Simulation summary

4H-SiC, Cu_Si, 4H polytype, charge +1, spin 1, on the hexagonal site of Si, about C1 symmetry, nucleus: Si with 4 C at 1.88 to 1.89 Å, 1.88 Å from the atom with the most spin / HSE06 (remark: the isotropic part lacks core polarization) / smallest-magnitude principal value of the ²⁹Si hyperfine tensor: 9.73 MHz / intermediate-magnitude principal value of the ²⁹Si hyperfine tensor: 10.5 MHz / ²⁹Si A-tensor eigenvalue of greatest magnitude: 10.9 MHz
Si, Si_i, charge -1, spin 1/2, about C2v symmetry, nucleus: Si with 4 Si at 2.35 to 2.36 Å, 6.72 Å from the atom with the most spin, mean of 4 alike / HSE06 (remark: probably depends on the cell's size; sensitive to the k-mesh; rough, as it's sensitive to the k-mesh; the isotropic part lacks core polarization) / smallest-magnitude principal value of the ²⁹Si hyperfine tensor: -6.10 MHz / intermediate-magnitude principal value of the ²⁹Si hyperfine tensor: -6.31 MHz / ²⁹Si A-tensor eigenvalue of greatest magnitude: -7.06 MHz
β-Si3N4, C_Si-O_N associate, charge -2, spin 1/2, on the N site with 3 Si at a mean 1.74 Å, about C1 symmetry, nucleus: Si with 4 N at 1.71 to 1.74 Å, 2.51 Å from the atom with the most spin / HSE06 (remark: the isotropic part lacks core polarization) / smallest-magnitude principal value of the ²⁹Si hyperfine tensor: -59.3 MHz / intermediate-magnitude principal value of the ²⁹Si hyperfine tensor: -59.4 MHz / ²⁹Si A-tensor eigenvalue of greatest magnitude: -70.7 MHz
alpha-quartz SiO2 (P3221), interstitial F next to interstitial F, charge -1, spin 1/2, about C1 symmetry, nucleus: Si with 4 O at 1.60 to 1.66 Å, 1.66 Å from the atom with the most spin / HSE06 (remark: this charge is never the stable one; HSE06, which gave the structure, may spread the hole too far; the isotropic part lacks core polarization) / smallest-magnitude principal value of the ²⁹Si hyperfine tensor: 17.7 MHz / intermediate-magnitude principal value of the ²⁹Si hyperfine tensor: 21.3 MHz / ²⁹Si A-tensor eigenvalue of greatest magnitude: 21.6 MHz